DFT results

crystal, symmetry, case, functional, result
germanium monophosphide, R3̄m, -, r²SCAN+rVV10, E_exfol 18.2 meV/Å^2; E_exfol/atom 52 meV per atom; monolayer ionization energy 6.02 eV; electron affinity of an isolated layer 4.44 eV
Er₅Mg₂₄ (211) surface, I4̄3m, "2 Mg termination above Er₂Mg₂ and, on the other side, Er termination above 2 Mg", r²SCAN, surface energy averaged over both terminations 0.95 J/m^2; average tensile surface stress (τ11 + τ22)/2 0.4 N/m
ordered SiSe₀.₅S₁.₅, Cm, N at the Se position, r²SCAN+rVV10 with HSE06 band edges, "ZPL (e⁻ capture at q = 0) 2.44 eV; dFC (electron capture, initial charge state 0) 0.24 eV; average phonon energy for electron capture in charge state 0 74 meV; S (Huang–Rhys, lower bound) for e⁻ capture at q = 0 3.3; configuration-coordinate crossing-point barrier for electron capture by the 0 charge state 5.00 eV; Eem (radiative e⁻ capture, initial charge 0) 2.20 eV"
Ca₄Bi₂O, I4/mmm, C at the Bi position, r²SCAN+rVV10 with HSE06 band edges, (0/-1) charge transition level above the VBM 0.01 eV; (0/-1) charge transition level below the CBM 1.42 eV